Within r2SCAN+rVV10, C₈H₁₂N₂O₄S₂Zn [P2₁, monoclinic] is found to have an energy above hull of 191 meV/atom, a cohesive energy of 4.49 eV/atom and a density of 2.00 g/cm³.
Within DFT-r2SCAN, NiSrH₄ [Cmcm, orthorhombic] is found to have a volume of 10 Å³ per atom.
Within r2SCAN shifted to the HSE06 gap, ZnSr₂O₃ [Pnma, orthorhombic] is found to have a refractive index at long wavelengths of 1.89, an electronic permittivity of 3.56, a refractive index at 589 nm of 1.92, a birefringence at long wavelengths of 0.033, a birefringence at 589 nm of 0.036 and a Abbe number of 35.
Within DFT-r2SCAN, Ni2PdGe4 [R-3m] is found to have a reflectance (450 nm) of 58 %, a reflectance (550 nm) of 54 %, a reflectance (633 nm) of 56 % and a reflectance (650 nm) of 57 %.